B4C(010)/CuPN2(101) was studied in r2SCAN+rVV10 with HSE06 band edges, where its valence band step from CuPN2 to B4C equals -0.104 eV and its conduction band step from CuPN2 to B4C equals 0.391 eV.
Within r2SCAN+rVV10 with HSE06 band edges, BaSnO3(110)/La2TiO5(100) is found to have a valence band step from La2TiO5 to BaSnO3 of 0.176 eV and a conduction band step from La2TiO5 to BaSnO3 of -2.33 eV.
P-3m1 Pr2O3(0001) on F-43m GaAs(111)B was studied in r2SCAN+rVV10 with HSE06 band edges (remark: 4f levels left out), where its valence band step from GaAs to Pr2O3 equals -2.16 eV and its conduction band step from GaAs to Pr2O3 equals 1.73 eV.
BaMg2P2(0001)/Si(111), coincidence cell 2 was studied in r2SCAN+rVV10 with HSE06 band edges, where its valence band step from Si to BaMg2P2 equals -1.16 eV and its conduction band step from Si to BaMg2P2 equals -0.521 eV.
BaGeF6(11-20)/CuInO2(01-12) was studied in r2SCAN+rVV10 with HSE06 band edges, where its valence band step from CuInO2 to BaGeF6 equals -4.97 eV and its conduction band step from CuInO2 to BaGeF6 equals 1.90 eV.
CaHCl(001)/PbTi3O7(001) was studied in r2SCAN+rVV10 with HSE06 band edges, where its valence band step from PbTi3O7 to CaHCl equals 0.527 eV and its conduction band step from PbTi3O7 to CaHCl equals 2.16 eV.
Within r2SCAN+rVV10 with HSE06 band edges, Fm-3m K2Te(111) on P63/mmc Na3P(10-10) is found to have a valence band step from Na3P to K2Te of -1.08 eV and a conduction band step from Na3P to K2Te of 0.546 eV.
F-43m InSb(100) on Aea2 Si2CN4(100) was studied in r2SCAN+rVV10 with HSE06 band edges, where its valence band step from Si2CN4 to InSb equals 2.18 eV and its conduction band step from Si2CN4 to InSb equals -3.37 eV.
Within r2SCAN+rVV10 with HSE06 band edges, hexagonal CdS(0001)A/Ge2Sb2Te5(0001) is found to have a valence band step from Ge2Sb2Te5 to CdS of -0.914 eV and a conduction band step from Ge2Sb2Te5 to CdS of 0.945 eV.
LiI(100)/PtGeSe(010) was studied in r2SCAN+rVV10 with HSE06 band edges, where its valence band step from PtGeSe to LiI equals -1.18 eV and its conduction band step from PtGeSe to LiI equals 2.89 eV.
Within r2SCAN+rVV10 with HSE06 band edges, rhombohedral Al2O3(01-12)/HfO2(001) (Pbca) is found to have a valence band step from HfO2 to Al2O3 of -0.282 eV and a conduction band step from HfO2 to Al2O3 of 1.90 eV.
Within r2SCAN+rVV10 with HSE06 band edges, BeTe(100)/Ga2AsP(001) [zincblende (100)], coincidence cell 4 is found to have a valence band step from Ga2AsP to BeTe of -0.464 eV and a conduction band step from Ga2AsP to BeTe of 0.160 eV.
hexagonal GaN(11-20)/ferroelectric orthorhombic ZrO2(210) was studied in r2SCAN+rVV10 with HSE06 band edges, where its valence band step from ZrO2 to GaN equals 1.72 eV and its conduction band step from ZrO2 to GaN equals -0.584 eV. Experiment gives the interface of GaN with ZrO2 a valence band offset of 1 eV (GaN's edge is the higher, film, ZrO2 by atomic layer deposition, XPS) and a conduction band offset of 1.2 eV (ZrO2's edge is the higher, film, ZrO2 by atomic layer deposition, XPS).
SrZn2As2(10-11)/CuInS2(101) was studied in r2SCAN+rVV10 with HSE06 band edges, where its valence band step from CuInS2 to SrZn2As2 equals 1.05 eV and its conduction band step from CuInS2 to SrZn2As2 equals 0.945 eV.
F-43m CuI(110) on Pm-3m TlCl(110) was studied in r2SCAN+rVV10 with HSE06 band edges, where its valence band step from TlCl to CuI equals 1.07 eV and its conduction band step from TlCl to CuI equals 1.37 eV.
Li2Te(110)/Li2S(110), coincidence cell 4 was studied in r2SCAN+rVV10 with HSE06 band edges, where its valence band step from Li2S to Li2Te equals 0.902 eV and its conduction band step from Li2S to Li2Te equals -0.503 eV.
Within r2SCAN+rVV10 with HSE06 band edges, Mg2Si(110)/RbI(110) is found to have a valence band step from RbI to Mg2Si of 3.44 eV and a conduction band step from RbI to Mg2Si of -0.630 eV.
Within r2SCAN+rVV10 with HSE06 band edges, RbLuO2(10-14)/RbYS2(10-14) is found to have a valence band step from RbYS2 to RbLuO2 of -0.419 eV and a conduction band step from RbYS2 to RbLuO2 of 1.53 eV.
RbF(100)/hexagonal MoS2(0001) was studied in r2SCAN+rVV10 with HSE06 band edges, where its valence band step from MoS2 to RbF equals -1.87 eV and its conduction band step from MoS2 to RbF equals 4.43 eV.
SrF2(110)/Cu3NbSe4(110) was studied in r2SCAN+rVV10 with HSE06 band edges, where its valence band step from Cu3NbSe4 to SrF2 equals -4.29 eV and its conduction band step from Cu3NbSe4 to SrF2 equals 2.63 eV.
Within r2SCAN+rVV10 with HSE06 band edges, CaS(100)/NaN3(01-12) is found to have a valence band step from NaN3 to CaS of 1.15 eV and a conduction band step from NaN3 to CaS of -0.690 eV.
tetragonal GeO2(110)/SiC(110) (F-43m) was studied in r2SCAN+rVV10 with HSE06 band edges, where its valence band step from SiC to GeO2 equals -1.95 eV and its conduction band step from SiC to GeO2 equals -0.420 eV.
Te2O5(001)/hexagonal GaN(10-10) was studied in r2SCAN+rVV10 with HSE06 band edges, where its valence band step from GaN to Te2O5 equals -1.35 eV and its conduction band step from GaN to Te2O5 equals -1.21 eV.
Within r2SCAN+rVV10 with HSE06 band edges, BiGaO3(100)/ferroelectric orthorhombic HfO2(100) is found to have a valence band step from HfO2 to BiGaO3 of 0.967 eV and a conduction band step from HfO2 to BiGaO3 of -2.13 eV.